Task: estimate the hybrid DFT (HSE06) result for a P_{Hf} center in monoclinic HfO₂ (net magnetization 0 μB (q = +1), 1 μB (q = 0), metastable geometry for q = +1) (remark: one charge is never the lowest (negative U); such energies were too low in their lab check).
Answer: optical ionization energy (vertical) for electron detrapping from charge 0 5.23 eV

Q: What does DFT (r2SCAN) give for a Te_{O} center in monoclinic ZrO₂ (3-coordinate O site, mean O–Zr bond length 2.09 Å, spin-only moments 0 μB (charge +8) and 1 μB (charge +7)) (remark: it has rearranged away from the named sites; one charge is never the lowest (negative U); an unsure charge correction; the host also self-traps holes; such energies were too low in their lab check)?
A: The vertical hole photoionization energy of the defect in charge state +8 is 2.96 eV.

Q: What does DD-r2SCAN give for an As_{Si} center in β-Si₃N₄ (net magnetization 0 μB (q = -1), 1 μB (q = -2)) (remark: it has rearranged away from the named sites; one charge is never the lowest (negative U); such values missed their lab check)?
A: The optical ionization energy (vertical) for electron detrapping from charge -2 is 3.28 eV and the Eem^vert (h⁺ capture, initial q = -2) is 3.67 eV.

Q: What does DFT (r2SCAN) give for the v_{C}-Mg_{Si} complex in 4H-SiC (h site of C, k site of Si, net magnetization 1 μB in the -1 charge state and 0 μB in the -2 charge state, -1 charge state in a metastable structure) (remark: such energies were too low in their lab check)?
A: The optical ionization energy (vertical) for electron detrapping from charge -2 is 0.57 eV and the Eem^vert (h⁺ capture, initial q = -2) is 2.04 eV.

Task: estimate the DD-r2SCAN result for the v_{O}-As_{Si} complex in alpha-quartz SiO₂ (net magnetization 0 μB (q = +1), 1 μB (q = 0), metastable geometry for q = 0) (remark: such values missed their lab check).
Answer: optical ionization energy (vertical) for electron detrapping from charge 0 6.93 eV and Eem^vert (h⁺ capture, initial q = 0) 3.65 eV

Task: estimate the DD-r2SCAN result for the v_{O}-Zn_{Ga} complex in InGaZnO₄ (P2/m) (ordered cations, at the O site with nearest neighbours 2 Ga + 2 Zn (d_avg = 1.99 Å), spin moment 1 μB in the 0 charge state and 0 μB in the -1 charge state) (remark: one charge is never the lowest (negative U); such values missed their lab check).
Answer: optical ionization energy (vertical) for electron detrapping from charge -1 1.81 eV and Eem^vert (h⁺ capture, initial q = -1) 2.27 eV

Task: estimate the hybrid DFT (HSE06) result for a Hᵢ center in Ge (net magnetization 0 μB (q = +1), 1 μB (q = 0)) (remark: one charge is never the lowest (negative U); such energies were too low in their lab check).
Answer: optical ionization energy (vertical) for electron detrapping from charge 0 0.12 eV and Eem^vert (h⁺ capture, initial q = 0) 0.67 eV

Q: What does HISS give for a Ga_{Hf} center in HfZrO₄ (Pc) (net magnetization 1 μB (q = 0), 0 μB (q = -1)) (remark: the same atoms are lower as another defect; the host also self-traps holes; such values missed their lab check)?
A: The vertical hole photoionization energy of the defect in charge state 0 is 2.98 eV.

Task: estimate the hybrid DFT (HSE06) result for a Hᵢ center in AlN (net magnetization 0 μB (q = +1), 1 μB (q = 0), metastable geometry for q = 0) (remark: one charge is never the lowest (negative U); such energies were too low in their lab check).
Answer: optical ionization energy (vertical) for electron detrapping from charge 0 2.29 eV and Eem^vert (h⁺ capture, initial q = 0) 3.31 eV

Q: What does DD-r2SCAN give for interstitial vanadium (V, which isn't a vacancy) in zinc-blende SiGe (F-43m) (an ordered alloy, net spin 4 μB at charge +1 and 3 μB at charge 0, in a metastable form at charge 0) (remark: a lower electronic state was found; such values missed their lab check)?
A: The optical ionization energy (vertical) for electron detrapping from charge 0 is 0.10 eV and the Eem^vert (h⁺ capture, initial q = 0) is 1.00 eV.

Task: estimate the DD-r2SCAN result for interstitial Ge in diamond cubic Si (Fd-3m) (net spin 0 μB at charge +2 and 1 μB at charge +1) (remark: one charge is never the lowest (negative U); such values missed their lab check).
Answer: optical ionization energy (vertical) for electron detrapping from charge +1 0.67 eV and Eem^vert (h⁺ capture, initial q = +1) 0.48 eV

Q: What does hybrid DFT (HSE06) give for interstitial Co in alpha-Al2O3 (R-3c) (net spin 1 μB at charge 0 and 0 μB at charge -1) (remark: one charge is never the lowest (negative U); a lower electronic state was found; such energies were too low in their lab check)?
A: The optical ionization energy (vertical) for electron detrapping from charge -1 is 2.79 eV and the Eem^vert (h⁺ capture, initial q = -1) is 5.33 eV.

Task: estimate the hybrid DFT (HSE06) result for a v_{O} center in sinoite (Si₂N₂O) (net magnetization 0 μB (q = 0), 1 μB (q = -1)) (remark: such energies were too low in their lab check).
Answer: optical ionization energy (vertical) for electron detrapping from charge -1 1.90 eV and Eem^vert (h⁺ capture, initial q = -1) 4.70 eV

Q: What does DD-r2SCAN give for Pb on Ga's site in wurtzite GaN (P63mc) (net spin 1 μB at charge 0 and 0 μB at charge -1) (remark: such values missed their lab check)?
A: The optical ionization energy (vertical) for electron detrapping from charge -1 is 1.05 eV and the Eem^vert (h⁺ capture, initial q = -1) is 2.64 eV.

Task: estimate the DD-r2SCAN result for a v_{P} center in InP (net magnetization 0 μB (q = +1), 1 μB (q = 0)) (remark: one charge is never the lowest (negative U); such values missed their lab check).
Answer: optical ionization energy (vertical) for electron detrapping from charge 0 0.65 eV and Eem^vert (h⁺ capture, initial q = 0) 0.83 eV

Q: What does HISS give for a Gaᵢ center in monoclinic Ga₂O₃ (net magnetization 1 μB (q = +2), 0 μB (q = +1)) (remark: one charge is never the lowest (negative U); such values missed their lab check)?
A: The optical ionization energy (vertical) for electron detrapping from charge +1 is 2.65 eV.

Task: estimate the hybrid DFT (HSE06) result for an Irᵢ center in GaAs (net magnetization 1 μB (q = 0), 0 μB (q = -1)) (remark: such energies were too low in their lab check).
Answer: optical ionization energy (vertical) for electron detrapping from charge -1 0.49 eV, Eem^vert (h⁺ capture, initial q = -1) 0.86 eV and vertical hole photoionization energy of the defect in charge state 0 1.33 eV